DFT results

crystal & space group & case & method & remark & result \\
\hline
c-boron nitride & - & point defect N_B, charge 0, C3v symmetry, atom: the defect's N, with 3 N as neighbours & r2SCAN & - & single-atom (Einstein) wavenumber (stiffest axis, with all other atoms held) 981 cm-1; single-atom (Einstein) wavenumber (middle axis, with all other atoms held) 972 cm-1; single-atom (Einstein) wavenumber (softest axis, with all other atoms held) 513 cm-1 \\
bare RuO2(110) & - & ordered monolayer of the sulfonic acid C12H26O3S (R-SO3H → RSO3* + H*, R = dodecyl, H* on a surface anion) & BEEF-vdW on rev-vdW-DF2 geometries & not checked against measurements; r2SCAN+rVV10's magnetism here may be an artefact; a small difference, which magnifies errors; at one density or more, not every molecule is bonded to the surface; at one density or more, protons moved, so the layer isn't quite the equation's product; at one density or more, without spin, though the layer may be magnetic & reaction energy per added molecule (on going from 3.40 to 5.10 per nm², negative if favourable) -1.2 eV \\
α-alumina & - & point defect Pt_i, charge -1, spin 1/2, about C1 symmetry, nucleus: Al with 5 O at 1.84 to 1.94 Å, 2.29 Å from the atom with the most spin & PBEsol on HSE06 geometries & this charge is never the stable one; the isotropic part lacks core polarization & isotropic ²⁷Al hyperfine coupling a 167 MHz; axial ²⁷Al hyperfine coupling b (A∥ = a + 2b) 8.32 MHz \\
subsurface O_i beneath Si/Ti-terminated TiSi(210) & - & axes b < c < a, the most weakly bound atom of an adsorbed layer of 10.3 O atoms/nm² (10 per cell), with the others left on the surface, most stable site up to 2.15 Å deep & rev-vdW-DF2 & - & height of O above the clean surface's top atoms -0.64 Å; distance from O to the nearest Si 1.71 Å; distance from O to the nearest Ti 2.01 Å; distance from O to the nearest other O of the layer 2.45 Å; Bader charge of O -1.46 e \\
α-cristobalite SiO2(101) with 4.9 single silanols per nm² & - & reaction O-SiH(NMe2)2* + O3 → O-SiH(NMe2)(NMeCH2-OOOH)* (oxidant's insertion; following O-H* + SiH(NMe2)3 → O-SiH(NMe2)2* + HNMe2; the grafted Si is bonded to one O of the surface), 1.63 nm² cell & HSE06-D3(BJ)//r2SCAN+rVV10 with a ωB97M-V cluster correction & not checked against measurements; a higher saddle may lie on the way; one determinant describes ozone poorly; the saddle covers only a later part of the step; the saddle covers only part of the step; the saddle may be that of another motion & reverse barrier 0.97 eV \\
AlN(10-10) with every surface Al capped by one NH2 and every surface N by one H & - & reaction N-H* + N-Al(NH2)2* → (N)2Al(NH2)* + NH3 (condensation; following N-H* + AlMe3 → N-AlMe2* + CH4 and then N-AlMe2* + NH3 → N-AlMe(NH2)* + CH4 and then N-AlMe(NH2)* + NH3 → N-Al(NH2)2* + CH4; the grafted Al is bonded to one N and one NH2 of the surface), lateral cell size 0.93 nm² & r2SCAN+rVV10 & - & H-N distance at the transition state (a bond that the reaction forms) 1.29 Å; Al-N distance at the transition state (a bond that the reaction forms) 1.85 Å; N-H distance at the transition state (a bond that the reaction breaks) 1.36 Å; Al-N distance at the transition state (a bond that the reaction breaks) 3.53 Å; lower bound on the transition state's imaginary frequency 1107 cm-1 \\
Mo(CH2CHCHCH2)3* + O* -> Mo(CH2CHCHCH2)2(CH2CHCCH2)* + OH* on Mo (110) & - & - & rev-vdW-DF2 & this method puts whole depositions too far uphill & reaction energy (each species adsorbed separately) 0.94 eV \\
equiatomic iron-cobalt (CoFe) & Pm-3m & under [111] uniaxial tensile stress & PBEsol & past the first instability in PBEsol & true tensile stress (at 35% tensile strain) 29.8 GPa \\
InGaZnO4 & P2/m & Li on Zn's site next to N on O's site, with its cations ordered, on the O site with 2 Ga + 2 Zn neighbours at a mean 2.03 Å, net spin 1 μB at charge -1 and 0 μB at charge -2 & HSE06 & the pair isn't bound at some charges; such values missed their lab check & relaxation energy (charge -1, from the geometry of charge -2) 1.59 eV; Huang Rhys factor (charge -1, from the geometry of charge -2) 73; effective phonon energy (charge -1, along the -1/-2 configuration coordinate) 19 meV; relaxation energy (charge -2, from the geometry of charge -1) 1.19 eV; Huang Rhys factor (charge -2, from the geometry of charge -1) 47; effective phonon energy (charge -2, along the -1/-2 configuration coordinate) 22 meV \\
N on O's site near the interface of amorphous Al2O3 on amorphous InGaZnO4 & - & 0.6 Å into the amorphous InGaZnO4 from interface 2, at a site bonded to 1 Al + 1 Ga + 1 In & r2SCAN & one site in one model; one charge is only metastable; the glass itself may hold the carrier; the same calculation in HSE06 missed its lab check & transition level above valence band of amorphous InGaZnO4 (0/-1) 1.53 eV \\
initially bare rutile SnO2(110), after replacing 4.7 O per nm² by S & - & A = 1.29 nm² per surface cell & rev-vdW-DF2//r2SCAN+rVV10 & sensitive to the slab's thickness & shift of the vacuum level from the unmodified surface (against the potential deep in the slab) -0.49 eV \\
IrSi & Pnma & P trapped at a vacancy of Ir, P next to 5 Ir, one Si atom moved from its own site to a site of Ir, including the vacancy's formation, P taken from P2 gas, removed Ir referred to the pure element & PBEsol on rescaled r2SCAN geometries & not checked against measurements & solution energy (without zero-point energy) 0.83 eV; solution energy (with zero-point energy from r2SCAN) 0.87 eV \\